At the DFT (r2SCAN) level, the (100) surface of Mg3ZnO4 (Imm2) (7.0 Å film) shows a valence band maximum below the vacuum level of 5.3 eV. According to DFT-PBEsol, a (001) surface slab of sodium antimony disulfide (NaSbS₂) (thickness ≈ 11 Å) has a valence band maximum below the vacuum level of 4.6 eV. At the r²SCAN+D3(BJ) level, an isolated sheet of Pt₃TeSe₅ (R3) (1-layer slab) (remark: doubtful) shows a valence band maximum below the vacuum level of 5.9 eV. At the hybrid DFT (HSE06) level, the (0001) surface plane of scandium(III) telluride (Sc₂Te₃) (R3̄c) (t_film = 9.9 Å) shows a valence band maximum below the vacuum level of 5.8 eV. According to sX-LDA, the Ba₂Ti₃Se₈(110) surface (C2/m) (t_film = 6.6 Å) has a valence band maximum below the vacuum level of 5.1 eV. At the r²SCAN+D3(BJ) level, the MgYCuP₂(112̄0) surface (P3m1) (t_film = 12.0 Å) shows a valence band maximum below the vacuum level of 3.9 eV. At the mBEEF level, the BaO₄(100) surface (C2/c) (t_film = 4.9 Å) shows a valence band maximum below the vacuum level of 4.8 eV. According to HSEsol, the BaAgBi(112̄0) surface (P6₃/mmc) (t_film = 4.9 Å) has a valence band maximum below the vacuum level of 4.0 eV.